Simulation summary

| compound | case | functional | remark | result |
|---|---|---|---|---|
| RhCl3* dissociation to RhCl2* + Cl* at the (211) surface of rhodium | - | rev-vdW-DF2 | this method puts whole depositions too far uphill | reaction energy for separately adsorbed reactants and products -0.46 eV |
| the reaction SiH3SiH2* → SiH3* + SiH2* on Ru(10-15) | - | RPBE//rev-vdW-DF2 | not checked against measurements; an adsorbate has partly split | reaction energy for separately adsorbed reactants and products -0.58 eV |
| otherwise H-passivated Si(110) surface | reaction GeH3* + H* → GeH2* + H2(g) (elimination from an adsorbed fragment; the group's H leaves with the other site's H) at two bonded surface atoms (Si-GeH3 and Si-H), surface cell area 1.25 nm² | rev-vdW-DF2//r2SCAN+rVV10 | not checked against measurements; the path's product lies well above the lowest | reaction energy including product desorption 2.06 eV; E_rxn, adsorbed final state, no desorption 1.98 eV; desorption energy E_des (gaseous product) 0.08 eV |
| amorphous HfO2 at zero adsorbate coverage | etch step *OH + *OH → *O + H2O(g) (H2O forming from OH and a neighbouring OH; once the site has reacted with 2 HF), surface unit cell of 1.19 nm² | rev-vdW-DF2//r2SCAN+rVV10 | not checked against measurements; one patch of a glass that a learned potential made; the initial surface may have a lower form | ΔE to the separated products 1.94 eV; energy of reaction to the adsorbed products, desorption energy not included 0.96 eV |
| β-Si3N4(0001) with 6.0 OH and 6.0 NH per nm² | reaction O-H* + Hf(OtBu)4 → O-Hf(OtBu)3* + tBuOH (Hf(OtBu)4 = tetrakis(tert-butoxo)hafnium), 1.50 nm² cell | ωB97M-V//r2SCAN+rVV10 | not checked against measurements; the slab has a lower form | ΔEr for forming the adsorbed products from the non-interacting reactants -1.83 eV; E(separated products) − E(separated reactants) -1.02 eV; desorption energy E_des of the gas-phase product 0.81 eV |
| Cu native-oxide surrogate, Cu2O(100) with 5.6 bridging OH per square nanometer | reaction Ru(tmm)(CO)3 → Ru(tmm)(CO)2* + CO (Ru(tmm)(CO)3 = tricarbonyl(trimethylenemethane)ruthenium) at a full inhibitor layer of 3-hexyne (bound by hexyne + H* → C6H11*; 2.8 per nm²), 1.43 nm² surface unit cell | rev-vdW-DF2//r2SCAN+rVV10 | not checked against measurements | ΔEr for forming the adsorbed products from the non-interacting reactants 2.47 eV |
| elementary step SiHCl3* + * → SiHCl2* + Cl* on NbSi2(10-12) with Si termination | - | optB88-vdW//rev-vdW-DF2 | not checked against measurements | reaction energy for separately adsorbed reactants and products -0.98 eV |
| amorphous Al2O3 surface with an OH density of 7.2 nm⁻² | reaction O-H* + MoO2Cl2 → O-MoO2Cl* + HCl at a full inhibitor layer of butylphosphonic acid (bound by BuPO3H2 + OH* → PC4H10O3* + H2O; 5.4 per nm²), less one molecule per cell,, 1.11 nm² surface unit cell | optB88-vdW//r2SCAN+rVV10 | not checked against measurements; one patch of a glass that a learned potential made; the reference layer relaxed to a lower form; the slab has a lower form | ΔEr for forming the adsorbed products from the non-interacting reactants -0.29 eV; E(separated products) − E(separated reactants) -0.87 eV |
| GaN(10-10) with NH2 on every surface Ga and H on every surface N, one per atom | reaction N-GaMe2* + H → N-GaMe* + CH4 (ligand's removal by a hydrogen atom; following N-H* + GaMe3 → N-GaMe2* + CH4; the grafted Ga is bonded to one N and one NH2 of the surface), surface cell area 0.99 nm² | rev-vdW-DF2//r2SCAN+rVV10 | not checked against measurements | E(separated products) − E(separated reactants) -1.78 eV; reaction energy at the most stable site found, from separated reactants to separated products -1.83 eV; E(adsorbed products) − E(separated reactants), before desorption -1.89 eV; desorption energy E_des (gaseous product) 0.11 eV |
| surface reaction CH3NCH2* → CH2NCH2* + H* on the Si-terminated PtSi(011) surface (axes b < a < c) | - | rev-vdW-DF2 | not checked against measurements | reaction energy for separately adsorbed reactants and products 0.37 eV |
| Ti(cyclo[CCHCHCHCH])* dissociation on Al-terminated Al3Ti(110) (forming Ti* + cyclo[CCHCHCHCH]*) | - | rev-vdW-DF2 | this method puts whole depositions too far uphill | reaction energy for separately adsorbed reactants and products 1.87 eV |
| BPSG with an atomic ratio B:P:Si = 3:2:14 (modeled as Si28B6P4O75) | reaction P-O + H2 → P-H + H-O of one molecule with one P-O bond, for cleavage of an individual 1.58 Å P–O bond chosen for a low-lying transition state, target P bearing 4 O, departing O shared by 1 P and 1 Si, bridging angle 122° | rev-vdW-DF2 on r2SCAN+rVV10 geometries | the same calculation in r2SCAN+rVV10 missed its lab check on reaction energies; the glass is a bond-switching model; includes a settling of the glass itself | ΔE_rxn (vs. free molecule + empty glass, negative = favourable) 0.09 eV |
| the reaction Mo(NH2)(HF)F* → Mo(NH2)F* + HF* on Mo/N-terminated β-Mo2N(001) | - | r2SCAN+rVV10//rev-vdW-DF2 | this method puts whole depositions too far uphill | reaction energy for separately adsorbed reactants and products 0.04 eV |
| elementary step SiCl2F2* + * → SiClF2* + Cl* on CoSi2(111) with Si termination | - | optB88-vdW//rev-vdW-DF2 | not checked against measurements | reaction energy for separately adsorbed reactants and products -0.66 eV |
| amorphous TiO2 surface with an OH density of 4.1 nm⁻² | reaction O-H* + HfCl4 → O-HfCl3* + HCl at a full inhibitor layer of butylphosphonic acid (bound by BuPO3H2 + OH* → PC4H10O3* + H2O; 3.4 per nm²), 1.46 nm² surface unit cell | ωB97M-V//r2SCAN+rVV10 | not checked against measurements; a surface atom is drawn up, over an unknown barrier; one patch of a glass that a learned potential made; other bonds change too | E(separated products) − E(separated reactants) 0.77 eV |
| CH2CHCHCH2* → CH2CHCHCH* + H* on the Al-terminated θ-CuAl2(001) surface | - | RPBE//rev-vdW-DF2 | not checked against measurements | reaction energy for separately adsorbed reactants and products 0.45 eV |
| Cl* + Si2H6* → HCl* + SiH3SiH2* on Si-terminated TaSi2(10-12) | - | RPBE//rev-vdW-DF2 | not checked against measurements; an adsorbate has partly split | reaction energy for separately adsorbed reactants and products 0.79 eV |
| dissociation of adsorbed N2 into 2 adsorbed N atoms on Mo(111) | - | optB88-vdW//rev-vdW-DF2 | not checked against measurements | reaction energy for separately adsorbed reactants and products -1.78 eV |
| amorphous SiOCN with 11% H (modelled as Si40O40N18C10H14) | reaction Si-N + NH3 → Si-NH2 + H-N of one molecule with one Si-N bond, lowest found in a search over such bonds | r2SCAN on r2SCAN+rVV10 geometries | the same calculation in r2SCAN+rVV10 missed its lab check on reaction energies; the glass is a bond-switching model | ΔE_rxn (vs. free molecule + empty glass, negative = favourable) -0.83 eV |
| bond scission in Ti(CH3)* yielding Ti(CH2)* + H* on Si-terminated TiSi(210) (axes chosen so that b < c < a) | - | RPBE//rev-vdW-DF2 | this method puts whole depositions too far uphill | reaction energy for separately adsorbed reactants and products 0.64 eV |
| clean Cu(111) | reaction HfCp2Me2 → Hf(C5H5)Me2* + C5H5* (HfCp2Me2 = bis(cyclopentadienyl)dimethylhafnium), 0.88 nm² surface unit cell | r2SCAN+rVV10 | not checked against measurements | ΔEr for forming the adsorbed products from the non-interacting reactants -0.96 eV |
| amorphous SiO2 with 4.1 OH per nm² | reaction [C4H10O3P]* + Mo(cht)(CO)3 → [C4H10O3P]Mo(cht)(CO)2* + CO (Mo(cht)(CO)3 = tricarbonyl(cycloheptatriene)molybdenum) at a full inhibitor layer of butylphosphonic acid (bound by BuPO3H2 + OH* → PC4H10O3* + H2O; 3.4 per nm²), less one molecule per cell,, 1.45 nm² cell | ωB97M-V//r2SCAN+rVV10 | not checked against measurements; one patch of a glass that a learned potential made; the separated products may be too high; the slab has a lower form | E(separated products) − E(separated reactants) 0.11 eV |
| In2O3 in non-crystalline form | reaction In-O + HF → In-F + H-O of one molecule with one In-O bond, single reaction site picked for a low TS: breaking bond 2.08 Å, first shell of attacked In 5 O, first shell of leaving O 3 In, angles to the bond at leaving atom 118° and 119° | r2SCAN on r2SCAN+rVV10 geometries | the same calculation in r2SCAN+rVV10 missed its lab check on reaction energies; a learned potential made the glass; other bonds change too; the search is unsure in glasses with a metal; the molecule falls apart with no barrier; the attacked bond doesn't fully break; the energy may include a settling of the glass | ΔE_rxn (vs. free molecule + empty glass, negative = favourable) -0.85 eV |
| reaction HMe-amd* → Me-amd* + H* on Al-terminated RuAl(100) | HMe-amd: N,N'-dimethylacetamidine, Me-amd: N,N'-dimethylacetamidinate | r2SCAN+rVV10//rev-vdW-DF2 | not checked against measurements | reaction energy for separately adsorbed reactants and products -0.65 eV |